r²SCAN+rVV10 gives AuY₂Te(0 1 0) surface (Cmcm) a work function of 3.49 eV.